DFT results

formula & system & method & remark & log10 of the rate per vacant site in s⁻¹ for barrier crossing from the gas phase, 1 Torr and 25 °C & log10 of the rate per vacant site in s⁻¹ for barrier crossing from the gas phase, 1 Torr and 250 °C & log10 of the rate per vacant site in s⁻¹ for barrier crossing from the gas phase, 1 Torr and 600 °C & common logarithm of the elementary-step rate constant in s⁻¹ at 25 °C, referenced to the adsorbed state & common logarithm of the elementary-step rate constant in s⁻¹ at 250 °C, referenced to the adsorbed state & common logarithm of the elementary-step rate constant in s⁻¹ at 600 °C, referenced to the adsorbed state \\
\hline
amorphous SiO$_{2}$ surface bearing 4.1 OH per square nanometre & etch step (*O)2SiF2 + HCl(g) → (*O)SiClF2 + *OH (HCl breaking the Si-O back bond), initial Si site coordination: 2 F at 1.58/1.58 Å + 2 O at 1.59/1.61 Å, A$_{cell}$ = 1.45 nm² & transition-state theory on ωB97M-V//r²SCAN+rVV10 with a CCSD(T) cluster correction & r2SCAN+rVV10 missed its lab check on barriers; one patch of a glass that a learned potential made; one site of one small amorphous model; the reference surface relaxed to a lower form; the surface is metastable, as it has a lower form & -19.3 & -10.1 & -5.1 & -14.4 & -3.3 & 2.6 \\